DFT results

1. 4H-SiC (P6$_3$mc, hexagonal), complex formed by a Ge-on-Si substitution and a vanadium-on-Si substitution, 4H polytype, charge 0, spin 1/2, on the hexagonal site of Si and the quasi-cubic site of Si, about Cs symmetry, nucleus: Si with 4 C at 1.86 to 1.90 Å, 3.15 Å from the atom with the most spin, mean of 2 alike: r2SCAN on HSE06 geometries atomic spin population (Voronoi partitioning) 0.009 electrons
2. monoclinic HfO$_2$ (P2$_1$/c, monoclinic), La$_{\mathrm{Hf}}$–Lu$_{\mathrm{Hf}}$ pair, charge -1, spin 1/2, about C1 symmetry, nucleus: Lu with 7 O at 2.13 to 2.47 Å, part of the defect, 2.14 Å from the atom with the most spin: r2SCAN on HSE06 geometries (remark: this charge is never the stable one) atomic spin population (Voronoi partitioning) 0.004 electrons